Calculated properties

Within r2SCAN, trigonal HgZn5S4Se2 [P3m1, no. 156] (remark: without LO-TO splitting) is found to have a highest zone-center phonon of 335 cm⁻¹.

tetragonal La2AsTe [P4/mmm, no. 123] was studied in r2SCAN (remark: without LO-TO splitting), where its highest zone-center phonon equals 172 cm⁻¹.

Within PBEsol, trigonal Y3PdAg2 [P-3m1, no. 164] (remark: without LO-TO splitting) is found to have a highest zone-center phonon of 154 cm⁻¹.

orthorhombic In3Al2P3As2 [Imm2, no. 44] (biaxially strained by +2% in the (001) plane, cell otherwise fixed) was studied in PET-MAD-S 1.6 (machine-learned potential) (remark: without LO-TO splitting), where its highest zone-center phonon equals 406 cm⁻¹.